Simulation summary

S_Si at the (103)[010] symmetric tilt grain boundary in C11b MoSi₂, one solute per 0.99 nm² of boundary area by DFT (r2SCAN) (remark: not checked against measurements) → solute segregation energy to the free surface of MoSi₂, substitutional bulk reference, no migration to another surface site after cleavage (negative favours segregation) -2.11 eV